Simulation summary

We ran r2SCAN+rVV10 on a full inhibitor layer of butanethiol (bound by BuSH → C4H9S* + ½ H2) on (2×1)-O/W(110) with 1/2 ML of O at 3-fold sites (1.70 nm² cell, 5.3 molecules per nm²) and found that its mean d(S-W) of the bonds to the surface is 2.54 Å, its mean Bader charge of the largest adsorbed fragment of a molecule is -0.40 e and its difference in cell dipole moment, inhibited minus uninhibited surface (positive if its positive end points outward) is 1.71 e Å.